Simulation summary

Crystal	Theory	Remark	Rate per path of hopping in the easiest direction (25 °C) [s⁻¹]	Rate per path of hopping in the easiest direction (100 °C) [s⁻¹]	Rate per path of hopping in the easiest direction (250 °C) [s⁻¹]	Rate per path of hopping in the easiest direction (400 °C) [s⁻¹]
a single W adatom on one layer of pseudomorphic Pt on Ru(0001)	transition-state theory on PBEsol	not checked against measurements; the added element's arrangement is assumed; the prefactor is assumed, and may be tenfold off	1e+06	3e+07	1.5e+09	1.4e+10